Q: What does PBEsol, at 300 K with vibrations give for SrAlSi (P-6m2)?
A: The finite-temperature volume V at 300 K (DFT-PBEsol, vibrations included) is 24.45 Å³ per atom.